DFT results

| Formula | Symmetry | Case | Method | Remark | Result |
|---|---|---|---|---|---|
| Ru in place of one Mo atom 2.1 Å below the Mo(110) surface | - | - | BEEF-vdW on rescaled rev-vdW-DF2 geometries | the same calculation in rev-vdW-DF2 missed its lab check on pure metals | substitution energy (Ru taken from solid Ru, Mo returned to solid Mo) 0.62 eV; segregation energy (from the like site 4.4 Å deep, negative if this site is favored) 0.04 eV |
| polar orthorhombic (Pca21) Hf0.5Zr0.5O2 with Cr on 12.5% of the cation sites and compensating vacancies on 3.12% of the O sites | - | stress-free, one quasi-random Hf14Zr14Cr4O62 cell, single domain, axis 1 the long one and 3 along the polarization as counted from fluorite | PBEsol | not checked against measurements | elastic constant C11 308 GPa; elastic constant C22 355 GPa; elastic constant C33 334 GPa; elastic constant C23 120 GPa; elastic constant C13 97 GPa; elastic constant C12 131 GPa |
| gas-phase silylation Ir(acac)(cod) + Si2H6 → Ir(SiH3)(cod) + SiH3OC(CH3)(CHC(CH3)(O)) | - | acac: acetylacetonate, cod: 1,5-cyclooctadiene | ωB97M-V//ωB97X-D3(BJ) | not checked against measurements; a far lower saddle may exist | transition-state enthalpy at 298 K (relative to the separated reactants, singlet path, step 2 of 2) 19.9 kJ/mol |
| a free-standing (011) film of 8 cation layers cut from monoclinic (P21/c) ZrO2 | - | with 3 HCl taken up on each face per 38 Å² cell | r2SCAN+rVV10 | not checked against measurements; sensitive to the arrangement of H | magnitude of the difference between its faces' vacuum levels 0.00 eV; change in ionisation energy from the bare film (from the bulk band edge, mean of both faces) 1.73 eV |
| a-Si2N2O | - | reaction Si-N + HF → Si-F + H-N of one molecule with one Si-N bond, at one 1.73 Å bond picked for a low transition state, with the attacked Si bonded to 3 O and 1 N, and the leaving N to 3 Si at angles of 116° and 123° to the bond, at the transition state | r2SCAN+rVV10 | a learned potential made the glass; other bonds change too; the highest of 2 saddles; the attacked bond doesn't fully break | imaginary wavenumber with the rest of the glass held still 274 cm-1; distance from the attacked Si to the leaving N 1.82 Å; distance from the attacked Si to the molecule's F 2.64 Å; distance from the molecule's F to the transferred H 1.19 Å; distance from the leaving N to the transferred H 1.27 Å |
| InP (F-43m) with Te on 1.56% of the P sites (3.1×10²⁰ cm⁻³) | - | periodic array of neutral dopants, at the undoped r2SCAN+rVV10 lattice, no spin-orbit coupling | TASK on r2SCAN geometries | not checked against measurements | dopant scattering potential for electrons (rms matrix element times cell volume, between states 0.93 Å⁻¹ apart and 0.88 eV from the band edge) 46 eV Å³ |
| inverse spinel dizinc stannate | P4122, no. 91 | oxygen-site chlorine, at the 8d position surrounded by 3 Zn and 1 Sn atoms at 2.04 Å on average, taking μ from the elemental phases | rev-vdW-DF2 with HSE06 band edges | not converged with the cell's size; not checked against measurements | formation energy with Fermi level in mid gap 1.06 eV; most stable charge with Fermi level in mid gap 1 e |
| moly disilicide (MoSi2) | I4/mmm, no. 139 | C11b crystal, stretched in the [110] direction, cell otherwise free to relax | r2SCAN | past the first instability in r2SCAN | stiffness of the softest long-wavelength acoustic wave (at 12.5% tensile strain) 94.8 GPa; stiffness of the softest long-wavelength acoustic wave (at 15% tensile strain) -3.3 GPa; stiffness of the softest long-wavelength acoustic wave (at 17.5% tensile strain) 12.3 GPa |